* FrLuS2 (P63/mmc): PET-MAD-S 1.6 (machine-learned potential) softest optical mode frequency at q = 0 (negative if unstable) 28.15 cm-1
* ScZrPSe (R3m): GGA-PBEsol softest optical mode frequency at q = 0 (negative if unstable) 158.7 cm-1